First-principles data

At the HSE06 on r2SCAN geometries level, a Zn atom (bonded to 4 O at 1.95 to 2.12 Å) in amorphous In-Ga-Zn oxide (In:Ga:Zn = 5:1:6) (defect-free, quenched sample 2) (remark: such values missed their lab check; a learned potential made the glass) shows a QCC C_Q for Zn-67 of 23.4 MHz.
According to PBEsol on HSE06 geometries, Mn substituting for Ga (MnGa) in IGZO (InGaZnO4) in P2/m (Ga and Zn ordered in rows, charge 0, spin 2, about Cs symmetry, nucleus: Ga with 5 O at 1.90 to 2.08 Å, 3.03 Å from the atom with the most spin) (remark: the isotropic part lacks core polarization) has an A_iso(⁶⁹Ga) of 24.0 MHz and a ⁶⁹Ga anisotropic hyperfine parameter b (A∥ = a + 2b) of 1.03 MHz.
According to r²SCAN, W substituting for Sc at the Σ5 (210)[001] symmetric tilt grain boundary in L12 Al3Sc (0.89 solute atoms per nm²) (remark: not checked against measurements) has an E_seg at the most stable site vs. the same site type in bulk Al3Sc (negative if bound) of -0.43 eV.
According to r2SCAN+rVV10//rev-vdW-DF2, atomic Br adlayer on Si-terminated Mo5Si3(110) (1.01 nm² cell) (remark: not checked against measurements; the surface itself rearranges; at best metastable in rev-vdW-DF2) has an adlayer formation energy per adsorbate at 10.9/nm², with gas-phase Br2 as the reference state of -1.15 eV.
According to r2SCAN+rVV10//rev-vdW-DF2, an adlayer of RuCp on Ru(10-15) (1.69 nm² cell) (remark: not checked against measurements; a forced packing, past saturation) has an E_form per adsorbate (mean, 4.7 nm⁻², reference states Ru(s), CH4(g), H2(g)) of 5.66 eV.
According to HISS, Ni on a lattice site (NiC) in cubic diamond (carbon) (net spin 0 μB at charge +2 and 1 μB at charge +1) has a configuration-coordinate difference ΔQ between the q = +2 and q = +1 equilibrium geometries of 1.10 amu^½ Å and a maximum atomic displacement between charge states +2 and +1 of 0.12 Å.
According to HSE, a Cu–F defect pair (CuZn–FO) in wurtzite zinc oxide in P63mc (in its lowest form at each charge) (remark: not checked against measurements) has a variation in defect formation energy with Fermi level at the top of the valence band, charge state +1, isotropic volume change of -1.5% of 77 meV, a variation in defect formation energy with Fermi level at the top of the valence band, charge state +1, isotropic volume change of +1.5% of -78 meV, a formation enthalpy change of the defect in charge state +1 with -2% equibiaxial strain in the (001) plane, Fermi energy at the valence-band edge of 205 meV, a formation enthalpy change of the defect in charge state +1 with +2% equibiaxial strain in the (001) plane, Fermi energy at the valence-band edge of -232 meV, a strain-induced shift in formation energy for the lowest-energy defect orientation, uniaxial stress along [100], -1% strain, q = +1, E_F = E_VBM of 42 meV and a strain-induced shift in formation energy for the lowest-energy defect orientation, uniaxial stress along [100], +1% strain, q = +1, E_F = E_VBM of -25 meV.
At the LAK on r2SCAN geometries level, a Zn atom (bonded to 4 O; 2.92 Å from the defect) at an O vacancy (charge +2; the missing O was bonded to 2 In and 1 Zn; nearest metals In at 2.3 Å, Zn at 2.3 Å, In at 2.7 Å, Zn at 2.8 Å and Zn at 2.9 Å) in non-crystalline In-Zn oxide of metal composition In:Zn = 1:3 (remark: such values missed their lab check; a learned potential made the glass) shows a QCC C_Q for Zn-67 of -23.5 MHz.